First-principles data

Q: What does HSE06 hybrid DFT give for MgTl2SiS4 (#121)?
A: The volume is 25 Å³ per atom.

Q: What does B3LYP give for BaInO6I (P312)?
A: The elastic constant C33 is 92.49 GPa, the elastic constant C44 is 30.32 GPa, the Poisson's ratio (Hill average) is 0.307, the longitudinal speed of sound in a polycrystal is 4.913 km/s, the transverse speed of sound in a polycrystal is 2.591 km/s and the elastic Debye temperature is 338.0 K.

Q: What does EAM (force field) give for MoSi2-type Au2Al (I4/mmm) (-0.5% biaxial strain in the (001) plane)?
A: The volume is 17 Å³ per atom.

Q: What does r2SCAN meta-GGA give for RbCdInBr6 (#149) (remark: without LO-TO splitting)?
A: The top optical phonon is 185 cm⁻¹.

Task: estimate the HSE06 hybrid DFT result for TiPdRhGa (#119).
Answer: volume 14 Å³ per atom

Q: What does r2SCAN+rVV10+SOC give for Sn3TeSe5 (#146) (biaxial ε∥ = -1.5%, (0001) plane)?
A: The volume is 27 Å³ per atom.

Task: estimate the MS-B86bl result for ZrGa2Si (#123) (remark: doubtful).
Answer: mean Fermi velocity 5.912 10⁵ m/s

Q: What does PET-OMat-S (machine-learned potential) give for Rb2Li2TeSe (Imma)?
A: The bulk modulus is 18 GPa.